DFT results

compound  symmetry  system  experiment  method  VBM depth below vacuum [eV]
(110)-oriented zinc-blende GaSb surface  -  13.2 Å film  ionisation energy 4.76 eV (single crystal, (110) face, photoelectric threshold)  LDA  4.59
delafossite CuGaO2  R-3m  (11-20) surface, 7.4 Å film  -  B3LYP+D3(BJ)  5.62
(110)-oriented B2 KI surface  -  9.2 Å film  KI (Fm-3m): ionisation energy 7.3 eV (photoemission threshold)  r²SCAN  5.22
(100)-oriented orthorhombic MgSiN₂ surface  -  10.6 Å film  -  GGA-PBEsol  4.84